We ran PBEsol on tetragonal ordered Ga0.2Al0.8As0.8Sb0.2 (space group I-4m2, no. 119) (remark: without LO-TO splitting) and found that its highest-frequency Γ mode without LO–TO splitting is 373 cm^-1. When trigonal Sn4MoS10 (space group P-3m1, no. 164) is calculated with HSE06 (remark: doubtful: it includes the strain energy of another functional's geometry), the ΔH_f is -0.36 eV per atom. When trigonal PtAgKF6 (space group P312, no. 149) (-2% (0001) biaxial strain) is calculated with PBEsol, the median energy of optical excitations is 7.002 eV, the E(ε) − E(0) is 2.705 meV per atom and the mean in-plane stress σ_∥ (positive = tensile) is -1.143 GPa. We ran r2SCAN+rVV10+SOC on monoclinic Ge4H8N2S2 (space group C2/c, no. 15) and found that its conduction-band effective mass is 0.61 m_0. When lonsdaleite (carbon) is calculated with RPA@r2SCAN, the structural energy difference relative to the C2/m form is -205.7 meV per atom. When orthorhombic Al6NiCo3 (space group Amm2, no. 38) (cell parameters taken from Ru3NiAl6) is calculated with PBEsol+DMFT, the largest long-lived d-shell local moment in the paramagnetic state is 0.384 μ_B, the highest instantaneous on-site magnetic moment of the d electrons is 1.376 μ_B and the m*/m_band is 1.612. We ran PBEsol+DMFT on FeSeO (space group P21/c) and found that its largest long-lived d-shell local moment in the paramagnetic state is 0.157 μ_B and its highest instantaneous on-site magnetic moment of the d electrons is 1.352 μ_B. When SnSiO4 (space group Cc) (+3% shear strain between [001] and [010]) is calculated with optB88-vdW, the theoretical band-gap energy is 3.26 eV. We ran GW (G0W0@r2SCAN) on orthorhombic carbon disulphide (CS2) (space group Cmce, no. 64) (at a pressure of 2 GPa) and found that its theoretical E_g^dir is 4.924 eV. When Sc4SnSe3 (space group Cmmm) (-1.5% biaxial strain in the (010) plane) is calculated with rMS-RPBEl, the electronic density of states near the Fermi level (within about 0.2 eV) is 0.427 states/eV per atom. We ran PBEsol on trigonal Pt3WTi2 (space group P3m1, no. 156) (at a pressure of 9 GPa) and found that its spin polarization near the Fermi level is -0.50 % and its largest atomic spin magnetic moment is 0.176 μ_B. When CO2 (space group C2/c) (at 3 GPa) is calculated with revM11, the theoretical E_g^dir is 14.11 eV.